crystal, system, theory, remark, "C 1s core-level binding energy (CLBE, from the surface's pre-adsorption vacuum level, aligned to one measured peak) [eV]"
α-cristobalite-type SiO₂(101) with a surface fluorine concentration of 4.9 × 10¹⁸ atoms m⁻², "C atom (bonded to H, N and C; one of 2 alike) of intact adsorbed pyridine, coverage = 0.61/nm2", r2SCAN ΔSCF on r2SCAN+rVV10 geometries, "its lab check passed, but had no case like this", 292.41